Calculated properties

## one W atom on a free-standing 1H-WSe2 monolayer with a top-bottom Se vacancy pair at the closest possible separation
HSE06+rVV10 on r²SCAN+rVV10 geometries results
remark: the same calculation in r2SCAN+rVV10 missed its lab check
binding energy (at its deepest site, against the free atom, positive if bound): 5.21 eV
energy relative to the free atom (at the transition state for passing through): -3.48 eV
energy relative to an adatom on the pristine sheet (at its deepest site): -4.04 eV
energy relative to an adatom on the pristine sheet (at the transition state for passing through): -2.31 eV

## one Mg atom on free-standing pristine monolayer GaSe
HSE06+rVV10 on r²SCAN+rVV10 geometries results
remark: the same calculation in r2SCAN+rVV10 missed its lab check
binding energy (at its deepest site, against the free atom, positive if bound): 0.41 eV
energy relative to the free atom (at the transition state for passing through): 1.51 eV

## single Pd atom on freestanding 1H-MoSe2 monolayer with one Se vacancy in the top Se layer
r²SCAN+rVV10 results
remark: this method missed its lab check
binding energy (at its deepest site, against the free atom, positive if bound): 4.61 eV
energy relative to the free atom (at the transition state for passing through): 0.16 eV
energy relative to bulk Pd (at its deepest site): -0.17 eV
energy relative to bulk Pd (at the transition state for passing through): 4.60 eV
energy relative to an adatom on the pristine sheet (at its deepest site): -2.12 eV
energy relative to an adatom on the pristine sheet (at the transition state for passing through): 2.65 eV

## Cu (copper) (Fm-3m, #225), pair of substitutional molybdenum (replacing copper) and interstitial carbon atoms, 108 atoms in the defect-free supercell
r2SCAN results
remark: not checked against measurements
binding energy (of the most stable configuration found, positive if they attract): 1.282 eV

## one Re atom on free-standing pristine monolayer 1H-TaS2
r²SCAN+rVV10 on rev-vdW-DF2 geometries results
remark: this method missed its lab check; a second code binds it more weakly; noisy, as this method makes the sheet falsely magnetic
binding energy (at its deepest site, against the free atom, positive if bound): 5.55 eV
energy relative to the free atom (at the transition state for passing through): -2.58 eV

## one Ru atom on free-standing monolayer 1H-WSe2 with two neighbouring Se vacancies in the upper face
RPBE on r²SCAN+rVV10 geometries results
remark: the same calculation in r2SCAN+rVV10 missed its lab check
binding energy (at its deepest site, against the free atom, positive if bound): 4.41 eV
energy relative to the free atom (at the transition state for passing through): -0.85 eV
energy relative to an adatom on the pristine sheet (at its deepest site): -2.81 eV
energy relative to an adatom on the pristine sheet (at the transition state for passing through): 0.75 eV

## Al (aluminium) (Fm-3m, #225), pair of substitutional tungsten (replacing aluminum) and interstitial nitrogen atoms, 108 atoms in the defect-free supercell
PBEsol on rescaled r²SCAN geometries results
remark: not checked against measurements; takes r2SCAN's k-mesh correction, which is too large for this functional; the interaction reaches far, so further shells and periodic images may matter; may not be converged with the k-mesh
binding energy (of the most stable configuration found, positive if they attract): 0.152 eV

## single Sb atom on a pristine graphene monolayer without a substrate
r²SCAN+rVV10 results
remark: this method missed its lab check
binding energy (at its deepest site, against the free atom, positive if bound): 0.17 eV
energy relative to the free atom (at the transition state for passing through): 11.52 eV
energy relative to bulk Sb (at its deepest site): 2.62 eV
energy relative to bulk Sb (at the transition state for passing through): 14.32 eV

## lone iridium adatom on suspended monolayer graphene with a subnanometre one-ring pore (six C atoms removed) whose 6 edge atoms are each capped by one hydrogen atom
rev-vdW-DF2 on r²SCAN+rVV10 geometries results
remark: the same calculation in r2SCAN+rVV10 missed its lab check; a lower state that displaces an atom of the sheet isn't counted
binding energy (at its deepest site, against the free atom, positive if bound): 2.38 eV
energy relative to an adatom on the pristine sheet (at its deepest site): -0.88 eV

## one Zr atom on a defect-free, freestanding hexagonal SiO2 bilayer
r²SCAN+rVV10 results
remark: this method missed its lab check
binding energy (at its deepest site, against the free atom, positive if bound): 1.80 eV
energy relative to the free atom (at the transition state for passing through): 0.52 eV
energy relative to bulk Zr (at its deepest site): 4.16 eV
energy relative to bulk Zr (at the transition state for passing through): 6.48 eV

## one Ni atom on free-standing single-layer trigonal-prismatic (1H) MoS2 with one top-face S vacancy, at 4% biaxial tensile strain
HSE06+rVV10 on r²SCAN+rVV10 geometries results
remark: the same calculation in r2SCAN+rVV10 missed its lab check
binding energy (at its deepest site, against the free atom, positive if bound): 3.85 eV
energy relative to the free atom (at the transition state for passing through): -1.83 eV
energy relative to an adatom on the pristine sheet (at its deepest site): -1.39 eV
energy relative to an adatom on the pristine sheet (at the transition state for passing through): 0.63 eV

## one Cr atom on free-standing monolayer 1H-MoTe2 with one Te vacancy in the upper face
HSE06+rVV10 on r²SCAN+rVV10 geometries results
remark: the same calculation in r2SCAN+rVV10 missed its lab check
binding energy (at its deepest site, against the free atom, positive if bound): 3.23 eV
energy relative to the free atom (at the transition state for passing through): -0.17 eV
energy relative to an adatom on the pristine sheet (at its deepest site): -2.12 eV
energy relative to an adatom on the pristine sheet (at the transition state for passing through): 0.94 eV

## single Ir atom on unsupported 1H-phase WS2 monolayer with one substitutional O at an upper-face S site
RPBE on r²SCAN+rVV10 geometries results
remark: the same calculation in r2SCAN+rVV10 missed its lab check; a lower state that displaces an atom of the sheet isn't counted
binding energy (at its deepest site, against the free atom, positive if bound): 2.07 eV
energy relative to an adatom on the pristine sheet (at its deepest site): -0.01 eV

## one Ga atom on free-standing pristine monolayer 1T-HfS2
rev-vdW-DF2 on r²SCAN+rVV10 geometries results
remark: the same calculation in r2SCAN+rVV10 missed its lab check
binding energy (at its deepest site, against the free atom, positive if bound): 2.31 eV

## one Cr adatom on free-standing graphene with an alternating N,O rim-substituted divacancy (4 substituted sites)
RPBE on r²SCAN+rVV10 geometries results
remark: the same calculation in r2SCAN+rVV10 missed its lab check
binding energy (at its deepest site, against the free atom, positive if bound): 2.53 eV
energy relative to an adatom on the pristine sheet (at its deepest site): -2.57 eV

## one Sn atom on free-standing monolayer 1T-PtSe2 with one Pt vacancy
r²SCAN+rVV10 results
remark: this method missed its lab check; the atom pulls one of the sheet's from its place; a much deeper state that heals the lattice may be missing; a lower state that displaces an atom of the sheet isn't counted
binding energy (at its deepest site, against the free atom, positive if bound): 3.94 eV
energy relative to bulk Sn (at its deepest site): -0.55 eV
energy relative to an adatom on the pristine sheet (at its deepest site): -2.31 eV